Calculated properties

HISS run on a regular Si-Si bond with added F near the interface of SiO2 on Si0.5Ge0.5(001) strained to Si, 1.6 Å into the Si0.5Ge0.5 from interface 1 (remark: one site in one model; a metastable level in HSE06; the passivant doesn't stay bonded at the defect; its depth differs with its charge; the same calculation in HSE06 missed its lab check) finished: Fermi level position above the Si0.5Ge0.5 VBM where the stable charge state changes between +1 and 0 = 0.66 eV, Fermi level position above the Si0.5Ge0.5 VBM where the stable charge state changes between 0 and -1 = 0.58 eV